## trigonal K₂NaAg₃C₆N₆ (space group P-31m, trigonal), B at the C position (B_C), 1-in-12 replacement
DFT-r2SCAN results
calculated widest gap near the Fermi level: 2.154 eV
calculated gap between filled and empty levels: 0.326 eV